Simulation summary

Ir₂TiMg in Fm3̄m, No. 225 by r²SCAN -> bandgap pressure coefficient αP 5.5 meV/GPa, theoretical volume deformation potential of the band gap aV -1.18 eV, theoretical aV (lowest direct gap) -0.82 eV, modulus of hydrostatic compression 215 GPa
NiYF₅ in C2/c, No. 15 by r2SCAN+U -> bandgap pressure coefficient αP 13.4 meV/GPa, theoretical volume deformation potential of the band gap aV -1.33 eV, theoretical aV (lowest direct gap) -1.40 eV, d ln M/d ln V 0.01, modulus of hydrostatic compression 99.3 GPa
IrMgSr₂O₆ in Fm3̄m, No. 225 by r²SCAN -> bandgap pressure coefficient αP -12.8 meV/GPa, theoretical volume deformation potential of the band gap aV 1.80 eV, theoretical aV (lowest direct gap) 1.39 eV, d ln M/d ln V 0.23, modulus of hydrostatic compression 141 GPa
FeK₃O₃ in C2/m, No. 12 by r2SCAN+U -> bandgap pressure coefficient αP 33.5 meV/GPa, theoretical volume deformation potential of the band gap aV -1.41 eV, theoretical aV (lowest direct gap) -1.41 eV, d ln M/d ln V 0.04, modulus of hydrostatic compression 42.2 GPa
delafossite ScAgO₂ by r²SCAN -> bandgap pressure coefficient αP 8.6 meV/GPa, theoretical volume deformation potential of the band gap aV -1.14 eV, theoretical aV (lowest direct gap) 1.74 eV, modulus of hydrostatic compression 133 GPa
ZnSrBaP₂ in Cmc2₁, No. 36 by r2SCAN+rVV10 -> bandgap pressure coefficient αP -21.2 meV/GPa, theoretical volume deformation potential of the band gap aV 1.01 eV, theoretical aV (lowest direct gap) -2.14 eV, modulus of hydrostatic compression 47.4 GPa
sodium stannate trihydrate in R3̄, No. 148 by r2SCAN+rVV10 -> bandgap pressure coefficient αP 66.2 meV/GPa, theoretical volume deformation potential of the band gap aV -2.40 eV, theoretical aV (lowest direct gap) -1.79 eV, modulus of hydrostatic compression 36.2 GPa
RhCa₂SbO₆ in P2₁/c, No. 14 by r²SCAN -> bandgap pressure coefficient αP 20.1 meV/GPa, theoretical volume deformation potential of the band gap aV -3.49 eV, theoretical aV (lowest direct gap) -3.44 eV, modulus of hydrostatic compression 174 GPa
Ag3F4 in I-42d by r²SCAN -> bandgap pressure coefficient αP -4.4 meV/GPa, theoretical volume deformation potential of the band gap aV 0.25 eV, theoretical aV (lowest direct gap) 0.57 eV, d ln M/d ln V 0.05, modulus of hydrostatic compression 57.6 GPa
IrAsS in Pmn2₁, No. 31 by r²SCAN -> bandgap pressure coefficient αP 19.7 meV/GPa, theoretical volume deformation potential of the band gap aV -3.39 eV, theoretical aV (lowest direct gap) -0.15 eV, modulus of hydrostatic compression 172 GPa
C₈H₁₀Mn₃N₈O₁₀ in P2₁/c, No. 14 by r2SCAN+rVV10 -> bandgap pressure coefficient αP -118 meV/GPa, theoretical volume deformation potential of the band gap aV 2.64 eV, theoretical aV (lowest direct gap) 2.62 eV, d ln M/d ln V 0.01, modulus of hydrostatic compression 22.4 GPa
Cs5Nb2S4Cl9 in Immm by r2SCAN+rVV10 -> bandgap pressure coefficient αP -89.6 meV/GPa, theoretical volume deformation potential of the band gap aV 1.65 eV, theoretical aV (lowest direct gap) 1.65 eV, modulus of hydrostatic compression 18.5 GPa